formula & case & method & remark & result \\
\hline
an adlayer of Me-amd on Al/Cu-terminated θ-CuAl2(101) & 1.41 nm² cell, Me-amd: N,N'-dimethylacetamidinate & optB88-vdW//rev-vdW-DF2 & not checked against measurements; the surface itself rearranges; at best metastable in rev-vdW-DF2 & integral formation energy per adsorbate at 3.6 nm⁻² coverage, vs. CH₄(g), NH₃(g) and H₂(g) 2.96 eV \\
CN adsorbed on Ir(100) & surface cell area 1.19 nm² & optB88-vdW//rev-vdW-DF2 & lies above a mixture of thinner and denser layers in rev-vdW-DF2 & integral formation energy per adsorbate at 10.9 nm⁻² coverage, vs. CH₄(g), NH₃(g) and H₂(g) 2.59 eV \\
adlayer of MoCp on Si-terminated Mo5Si3(110) & surface cell area 1.68 nm² & r2SCAN+rVV10//rev-vdW-DF2 & not checked against measurements; a forced packing, past saturation & mean reaction energy per adsorbate for forming the adlayer from Mo(s), CH₄(g) and H₂(g), at 6.0 nm⁻² 7.14 eV \\
η2-CuAl(001) (Al/Cu-terminated, axes b < c < a) with an adlayer of Si atoms & surface cell area 1.23 nm² & r2SCAN+rVV10//rev-vdW-DF2 & not checked against measurements & E_f per adsorbate at 0.8 nm⁻² (average, referenced to SiH₄(g) and H₂(g)) -0.29 eV; E_f per adsorbate at 2.4 nm⁻² (average, referenced to SiH₄(g) and H₂(g)) -0.19 eV; E_f per adsorbate at 4.1 nm⁻² (average, referenced to SiH₄(g) and H₂(g)) -0.15 eV; E_f per adsorbate at 10.6 nm⁻² (average, referenced to SiH₄(g) and H₂(g)) 0.02 eV; E_f per adsorbate at 12.2 nm⁻² (average, referenced to SiH₄(g) and H₂(g)) 0.03 eV; E_f per adsorbate at 14.6 nm⁻² (average, referenced to SiH₄(g) and H₂(g)) 0.04 eV \\
Cp-covered Si/Ti-terminated Ti₅Si₃(0001) & surface cell area 1.44 nm² & optB88-vdW//rev-vdW-DF2 & not checked against measurements & E_f per adsorbate at 2.1 nm⁻² (average, referenced to CH₄(g) and H₂(g)) 3.90 eV; E_f per adsorbate at 3.5 nm⁻² (average, referenced to CH₄(g) and H₂(g)) 4.76 eV; E_f per adsorbate at 4.2 nm⁻² (average, referenced to CH₄(g) and H₂(g)) 4.98 eV \\
an adlayer of NiCp on Al-terminated Ni2Al3(10-11) & 1.93 nm² cell & optB88-vdW//rev-vdW-DF2 & not checked against measurements & mean reaction energy per adsorbate for forming the adlayer from Ni(s), CH₄(g) and H₂(g), at 0.5 nm⁻² 3.50 eV; mean reaction energy per adsorbate for forming the adlayer from Ni(s), CH₄(g) and H₂(g), at 1.0 nm⁻² 3.48 eV; mean reaction energy per adsorbate for forming the adlayer from Ni(s), CH₄(g) and H₂(g), at 1.6 nm⁻² 3.48 eV; mean reaction energy per adsorbate for forming the adlayer from Ni(s), CH₄(g) and H₂(g), at 2.1 nm⁻² 3.47 eV; mean reaction energy per adsorbate for forming the adlayer from Ni(s), CH₄(g) and H₂(g), at 2.6 nm⁻² 3.63 eV; mean reaction energy per adsorbate for forming the adlayer from Ni(s), CH₄(g) and H₂(g), at 3.1 nm⁻² 3.81 eV \\
SiCl adsorbed on Rh(100) & surface cell area 1.16 nm² & rev-vdW-DF2 & lies above a mixture of thinner and denser layers in rev-vdW-DF2 & integral formation energy per adsorbate at 3.4 nm⁻² coverage, vs. SiH₄(g), HCl(g) and H₂(g) -3.65 eV; integral formation energy per adsorbate at 5.2 nm⁻² coverage, vs. SiH₄(g), HCl(g) and H₂(g) -3.69 eV \\
an adlayer of NiCp on Ni/Si-terminated NiSi(010) (axes b < a < c) & 1.73 nm² cell & optB88-vdW//rev-vdW-DF2 & not checked against measurements & mean reaction energy per adsorbate for forming the adlayer from Ni(s), CH₄(g) and H₂(g), at 0.6 nm⁻² 4.06 eV; mean reaction energy per adsorbate for forming the adlayer from Ni(s), CH₄(g) and H₂(g), at 1.2 nm⁻² 4.33 eV; mean reaction energy per adsorbate for forming the adlayer from Ni(s), CH₄(g) and H₂(g), at 1.7 nm⁻² 4.28 eV; mean reaction energy per adsorbate for forming the adlayer from Ni(s), CH₄(g) and H₂(g), at 2.3 nm⁻² 4.32 eV; mean reaction energy per adsorbate for forming the adlayer from Ni(s), CH₄(g) and H₂(g), at 2.9 nm⁻² 4.39 eV; mean reaction energy per adsorbate for forming the adlayer from Ni(s), CH₄(g) and H₂(g), at 3.5 nm⁻² 4.51 eV \\
CN adlayer on Al-terminated tetragonal D0₂₃ ZrAl₃(110) & surface cell area 1.47 nm² & RPBE//rev-vdW-DF2 & not checked against measurements; the surface itself rearranges; may be far too high, as forms that rebuild the surface were set aside & integral formation energy per adsorbate at 9.5 nm⁻² coverage, vs. CH₄(g), NH₃(g) and H₂(g) 2.85 eV \\
adlayer of Al(CH₃) on the Al termination of NiAl(100) & surface cell area 1.0 nm² & rev-vdW-DF2 & not checked against measurements & mean reaction energy per adsorbate for forming the adlayer from Al(s), CH₄(g) and H₂(g), at 1.0 nm⁻² -0.55 eV; mean reaction energy per adsorbate for forming the adlayer from Al(s), CH₄(g) and H₂(g), at 2.0 nm⁻² -0.50 eV; mean reaction energy per adsorbate for forming the adlayer from Al(s), CH₄(g) and H₂(g), at 4.0 nm⁻² -0.42 eV; mean reaction energy per adsorbate for forming the adlayer from Al(s), CH₄(g) and H₂(g), at 6.0 nm⁻² -0.32 eV; mean reaction energy per adsorbate for forming the adlayer from Al(s), CH₄(g) and H₂(g), at 7.0 nm⁻² -0.24 eV; mean reaction energy per adsorbate for forming the adlayer from Al(s), CH₄(g) and H₂(g), at 8.0 nm⁻² -0.14 eV \\